| formula | system | theory | remark | result |
|---|---|---|---|---|
| bare Cu(111) | reaction [C4H9S]* + HfCp(OMe)3 → OMe* + [C4H9S]Hf(C5H5)(OMe)2 (HfCp(OMe)3 = (cyclopentadienyl)trimethoxohafnium) at a full inhibitor layer of butanethiol (bound by BuSH → C4H9S* + ½ H2; 6.1 per nm²), 1.48 nm² cell, gas at 10 Pa | transition-state theory on rev-vdW-DF2//r2SCAN+rVV10 | not checked against measurements; a surface atom is drawn up, over an unknown barrier; an inhibitor lifts off the surface, over an unknown barrier; from a constrained structure, not a true saddle; the final products' energy is unknown; with estimated vibrations | log10 of the net rate per site in s⁻¹, ignoring competing reactions (150 °C) -44.7; log10 of the net rate per site in s⁻¹, ignoring competing reactions (250 °C) -36.9; log10 of the net rate per site in s⁻¹, ignoring competing reactions (350 °C) -31.6 |
| amorphous HfO₂ with 6.7×10¹⁴ OH/cm² | reaction Hf(NMe2)4 → HfC8H24N4(H)* (in which the surface's O-H bond parts, with what it took from the surface in brackets; Hf(NMe2)4 = tetrakis(dimethylamido)hafnium) at a full inhibitor layer of FC6H4NH2 (bound by FC6H4NH2 + OH* → C6H5NF* + H2O; 3.3 per nm²), less one molecule per cell,, 1.19 nm² slab cell, gas phase at 10 Pa | transition-state theory on HSE06-D3(BJ)//r2SCAN+rVV10 | not checked against measurements; from a constrained structure, not a true saddle; one patch of a glass that a learned potential made; the product can fall back, so it assumes a further step that takes 1 s; with estimated vibrations | log10 of the net rate per site in s⁻¹, ignoring competing reactions (150 °C) -6.1; log10 of the net rate per site in s⁻¹, ignoring competing reactions (250 °C) -8.9; log10 of the net rate per site in s⁻¹, ignoring competing reactions (350 °C) -10.8 |
| bare W(110) surface | reaction Al(iBu)3 → C12H26Al* + H* (by C-H scission; Al(iBu)3 = triisobutylaluminium) at a full inhibitor layer of (dimethylamino)trimethylsilane (bound by SiMe3(NMe2) → SiC5H14N* + ½ H2; 2.0 per nm²), 1.48 nm² slab cell, gas phase at 10 Pa | transition-state theory on optB88-vdW//r2SCAN+rVV10 | not checked against measurements; assumes that the H is carried off; the inhibitors move aside, over an unknown barrier; with estimated vibrations | log10 of the net rate per site in s⁻¹, ignoring competing reactions (150 °C) -9.0; log10 of the net rate per site in s⁻¹, ignoring competing reactions (250 °C) -8.0; log10 of the net rate per site in s⁻¹, ignoring competing reactions (350 °C) -7.3 |
| bare Pt(111) surface | reaction HfCp(NMe2)3 → Hf(NMe2)3* + C5H5* (HfCp(NMe2)3 = (cyclopentadienyl)tris(dimethylamido)hafnium), 1.07 nm² slab cell, gas phase at 10 Pa | transition-state theory on optB88-vdW//r2SCAN+rVV10 | r2SCAN+rVV10 missed its lab check on sticking probabilities; a lower path may exist; crowded by its periodic images; its electronic state is in doubt; with estimated vibrations | log10 of the net rate per site in s⁻¹, ignoring competing reactions (150 °C) 0.9; log10 of the net rate per site in s⁻¹, ignoring competing reactions (250 °C) 3.3; log10 of the net rate per site in s⁻¹, ignoring competing reactions (350 °C) 4.0; log10 of the net rate per site in s⁻¹, ignoring competing reactions (450 °C) 4.0 |
| bare Co(0001) surface | reaction CoCp(CO)2 → C7H4CoO2* + H* (by C-H scission; CoCp(CO)2 = dicarbonyl(cyclopentadienyl)cobalt), 0.84 nm² slab cell, gas phase at 10 Pa | transition-state theory on r2SCAN+rVV10 | this method missed its lab check on sticking probabilities; assumes that the H is carried off; other bonds change too; with estimated vibrations | log10 of the net rate per site in s⁻¹, ignoring competing reactions (150 °C) 2.5; log10 of the net rate per site in s⁻¹, ignoring competing reactions (250 °C) 4.1; log10 of the net rate per site in s⁻¹, ignoring competing reactions (350 °C) 4.2; log10 of the net rate per site in s⁻¹, ignoring competing reactions (450 °C) 4.2 |
| pristine TiN(100) | reaction CCTBA → Co2(CO)6* + C6H10* (CCTBA = dicobalt hexacarbonyl tert-butylacetylene) at a full inhibitor layer of aniline (bound by aniline → C6H6N* + ½ H2; 4.5 per nm²), less one molecule per cell,, 1.78 nm² slab cell, gas phase at 10 Pa | transition-state theory on optB88-vdW//r2SCAN+rVV10 | not checked against measurements; from a constrained structure, not a true saddle; its electronic state is in doubt; the final products' energy is unknown; the inhibitors move aside, over an unknown barrier; with estimated vibrations | log10 of the net rate per site in s⁻¹, ignoring competing reactions (150 °C) -54.2; log10 of the net rate per site in s⁻¹, ignoring competing reactions (250 °C) -44.2; log10 of the net rate per site in s⁻¹, ignoring competing reactions (350 °C) -37.5 |
| Al₂O₃ (amorphous, 7.2 surface F per nm²) | reaction F* + HfCl4 → Cl* + HfFCl3 at a full inhibitor layer of aniline (bound by aniline → aniline*; 0.9 per nm²), 1.11 nm² slab cell, gas phase at 10 Pa | transition-state theory on rev-vdW-DF2//r2SCAN+rVV10 | not checked against measurements; in the adsorbed product the ligand only bridges to the surface; one patch of a glass that a learned potential made; the slab has a lower form; with estimated vibrations | log10 of the net rate per site in s⁻¹, ignoring competing reactions (150 °C) 4.0; log10 of the net rate per site in s⁻¹, ignoring competing reactions (250 °C) 4.0; log10 of the net rate per site in s⁻¹, ignoring competing reactions (350 °C) 3.9 |
| bare cubic TaN(100), distorted | reaction Ru(EtCp)2 → C14H17Ru* + H* (by C-H scission, on the surface's metal atoms; Ru(EtCp)2 = bis(ethylcyclopentadienyl)ruthenium), 1.54 nm² cell, gas at 10 Pa | transition-state theory on rev-vdW-DF2//r2SCAN+rVV10 | this method missed its lab check on sticking probabilities; a higher saddle may lie on the way; a structure isn't fully relaxed; its electronic state is in doubt; the ideal slab's distortion is peculiar to this cell; with estimated vibrations | log10 of the net rate per site in s⁻¹, ignoring competing reactions (150 °C) -3.3; log10 of the net rate per site in s⁻¹, ignoring competing reactions (250 °C) -3.1; log10 of the net rate per site in s⁻¹, ignoring competing reactions (350 °C) -2.9; log10 of the net rate per site in s⁻¹, ignoring competing reactions (450 °C) -2.8 |
| α-cristobalite SiO₂(101) with 4.9 Q³ silanols per nm² | reaction Ru(tmm)(CO)3 → Ru(tmm)(CO)2* + CO (Ru(tmm)(CO)3 = tricarbonyl(trimethylenemethane)ruthenium), 1.63 nm² slab cell, gas phase at 10 Pa | transition-state theory on rev-vdW-DF2//r2SCAN+rVV10 | this method missed its lab check on sticking probabilities; a lower path may exist | log10 of the net rate per site in s⁻¹, ignoring competing reactions (150 °C) -14.9; log10 of the net rate per site in s⁻¹, ignoring competing reactions (250 °C) -12.1; log10 of the net rate per site in s⁻¹, ignoring competing reactions (350 °C) -10.1; log10 of the net rate per site in s⁻¹, ignoring competing reactions (450 °C) -8.7 |
| hydroxylated hexagonal La2O3(0001), with 10.0 OH per nm² | reaction O-H* + Hf(NMe2)4 → O-Hf(NMe2)3* + HNMe2 (Hf(NMe2)4 = tetrakis(dimethylamido)hafnium) at a full inhibitor layer of butanethiol (bound by BuSH + OH* → C4H9S* + H2O; 5.8 per nm²), 1.20 nm² cell, gas at 10 Pa | transition-state theory on optB88-vdW//r2SCAN+rVV10 | not checked against measurements; from a constrained structure, not a true saddle; the final products' energy is unknown; the slab has a lower form; the surface has many forms, and lower ones may exist; with estimated vibrations | log10 of the net rate per site in s⁻¹, ignoring competing reactions (150 °C) -137.8; log10 of the net rate per site in s⁻¹, ignoring competing reactions (250 °C) -113.0; log10 of the net rate per site in s⁻¹, ignoring competing reactions (350 °C) -96.1 |
| pristine TiC(100) | reaction [C4H9S]* + Ru(EtCp)2 → EtCp* + [C4H9S]Ru(EtCp) (Ru(EtCp)2 = bis(ethylcyclopentadienyl)ruthenium) at a full inhibitor layer of butanethiol (bound by BuSH → C4H9S* + H*; 2.5 per nm²), less one molecule per cell,, 1.21 nm² slab cell, gas phase at 10 Pa | transition-state theory on optB88-vdW//r2SCAN+rVV10 | not checked against measurements; no saddle was found; the products lie above the transition state; with estimated vibrations | log10 of the net rate per site in s⁻¹, ignoring competing reactions (150 °C) -19.8; log10 of the net rate per site in s⁻¹, ignoring competing reactions (250 °C) -14.1; log10 of the net rate per site in s⁻¹, ignoring competing reactions (350 °C) -11.2 |
| amorphous Ta2O5 with 4.7 OH per nm², carrying the product of Ru(chd)(CO)3 → Ru(chd)(CO)2* + CO | reaction Ru(chd)(CO)2* + H2 → Ru(chd)(CO)(H2)* + CO, 1.27 nm² cell, gas at 10 Pa | transition-state theory on ωB97M-V//r2SCAN+rVV10 | not checked against measurements; one patch of a glass that a learned potential made; the ligand could probably leave far faster unaided; the precursor's own reaction is doubtful; the slab has a lower form; with estimated vibrations | log10 of the net rate per site in s⁻¹, ignoring competing reactions (150 °C) -13.4; log10 of the net rate per site in s⁻¹, ignoring competing reactions (250 °C) -10.1; log10 of the net rate per site in s⁻¹, ignoring competing reactions (350 °C) -7.9; log10 of the net rate per site in s⁻¹, ignoring competing reactions (450 °C) -6.2 |
| bare Ru(0001) surface | reaction [C4H9S]* + Ru(acac)2(CO)2 → [C4H9S]Ru(acac)2(CO)* + CO (Ru(acac)2(CO)2 = bis(acetylacetonato)dicarbonylruthenium) at a full inhibitor layer of butanethiol (bound by BuSH → C4H9S* + ½ H2; 5.7 per nm²), 1.57 nm² slab cell, gas phase at 10 Pa | transition-state theory on optB88-vdW//r2SCAN+rVV10 | not checked against measurements; from a constrained structure, not a true saddle; the final products' energy is unknown; with estimated vibrations | log10 of the net rate per site in s⁻¹, ignoring competing reactions (150 °C) -88.1; log10 of the net rate per site in s⁻¹, ignoring competing reactions (250 °C) -72.0; log10 of the net rate per site in s⁻¹, ignoring competing reactions (350 °C) -61.0 |
| hydrogen-terminated silicon (110) surface with one H atom on each topmost Si | reaction Si-H* + Hf(NEtMe)4 → Si-NEtMe* + HfH(NEtMe)3 (Hf(NEtMe)4 = tetrakis(ethylmethylamido)hafnium), 1.25 nm² slab cell, gas phase at 10 Pa | transition-state theory on rev-vdW-DF2//r2SCAN+rVV10 | this method missed its lab check on sticking probabilities; crowded by its periodic images; from a constrained structure, not a true saddle; with estimated vibrations | log10 of the net rate per site in s⁻¹, ignoring competing reactions (150 °C) -12.5; log10 of the net rate per site in s⁻¹, ignoring competing reactions (250 °C) -10.6; log10 of the net rate per site in s⁻¹, ignoring competing reactions (350 °C) -9.3; log10 of the net rate per site in s⁻¹, ignoring competing reactions (450 °C) -8.4 |
| bare Mo(110) surface | reaction [C4H9S]* + MoF6 → F* + [C4H9S]MoF5* at a full inhibitor layer of butanethiol (bound by BuSH → C4H9S* + ½ H2; 5.9 per nm²), 1.54 nm² slab cell, gas phase at 10 Pa | transition-state theory on optB88-vdW//r2SCAN+rVV10 | not checked against measurements; each molecule is taken to wait as the bound ion; from a constrained structure, not a true saddle; the adsorbed precursor is ionized, so this holds only at about one per cell; the product can fall back, so it assumes a further step that takes 1 s; the top may be a constrained point on the way into the layer; with estimated vibrations | log10 of the net rate per site in s⁻¹, ignoring competing reactions (250 °C) -6.5; log10 of the net rate per site in s⁻¹, ignoring competing reactions (400 °C) -6.5; log10 of the net rate per site in s⁻¹, ignoring competing reactions (550 °C) -7.5 |
| bare Ir(111) | reaction [C4H9S]* + MoO2Cl2 → Cl* + [C4H9S]MoO2Cl at a full inhibitor layer of butanethiol (bound by BuSH → C4H9S* + ½ H2; 5.7 per nm²), less one molecule per cell,, 1.59 nm² cell, gas at 10 Pa | transition-state theory on rev-vdW-DF2//r2SCAN+rVV10 | not checked against measurements; from a constrained structure, not a true saddle; the adsorbed precursor is ionized, so this holds only at about one per cell; the products lie above the transition state; the separated products may be too high; the top may be a constrained point on the way into the layer; with estimated vibrations | log10 of the net rate per site in s⁻¹, ignoring competing reactions (250 °C) -6.5; log10 of the net rate per site in s⁻¹, ignoring competing reactions (400 °C) -3.8; log10 of the net rate per site in s⁻¹, ignoring competing reactions (550 °C) -2.1 |